Computed values

Within HSE06, the Ti-Si pair (TiZr–SiZr) in monoclinic zirconium(IV) oxide (charge -1, spin 1/2, about C1 symmetry, nucleus: Zr with 7 O at 2.06 to 2.29 Å, 3.34 Å from the atom with the most spin) (remark: hardly checked against measurements for such a metal; the isotropic part is numerically unsure by about 3 MHz; the isotropic part lacks core polarization) is found to have a smallest-magnitude principal value of the ⁹¹Zr hyperfine tensor of -5.46 MHz, an intermediate-magnitude principal value of the ⁹¹Zr hyperfine tensor of -6.30 MHz and a zirconium-91 principal hyperfine coupling (largest in magnitude) of -6.71 MHz.